[PBEsol] orthorhombic BaSrTi2O6 (BST50) (Imm2), (001) plane strained biaxially by -1.5%: lattice parameter along the a axis = 5.496 Å, b-axis lattice constant = 7.726 Å, lattice parameter c = 5.648 Å, crystallographic density D_x = 5.770 g/cm³, average distance from each atom to its closest neighbor = 2.053 Å, minimum distance from Ba to its nearest neighbors = 2.726 Å
[HSE06@PBE] trigonal SnSSe (P-3m1), +1.5% equibiaxial strain in (0001), other strain components zero: computed smallest direct gap = 1.668 eV